* orthorhombic CaCuSn (Imm2, #44), r2SCAN structure, axes a < c < b: HSE06 + Boltzmann transport with a constant mean free path (remark: the same calculation in r2SCAN missed its lab check; so anisotropic that a polycrystal's value can lie far from the mean) ordinary Hall coefficient R_0 at 295 K in a weak field parallel to a (negative for electron-like carriers) 3.80 ×10⁻¹⁰ m³/C, ordinary R_H at 295 K (H ∥ b, low-field limit, negative if electron-like) 5.42 ×10⁻¹⁰ m³/C, weak-field ordinary Hall constant at 295 K for a c-axis field (positive if hole-like) 2.59 ×10⁻¹⁰ m³/C, ordinary R_H at 295 K (low-field limit, directional average, negative if electron-like) 3.94 ×10⁻¹⁰ m³/C